{"formula": "baddeleyite (zirconium dioxide)", "case": "palladium dopant on a zirconium site, charge -3, spin 1/2, about C1 symmetry, nucleus: Zr with 7 O at 2.06 to 2.32 Å, 2.93 Å from the atom with the most spin", "xc": "HSE06", "remark": "hardly checked against measurements for such a metal; the isotropic part lacks core polarization", "axial hyperfine parameter b of ⁹¹Zr (defined by A∥ = a + 2b) [MHz]": -0.24}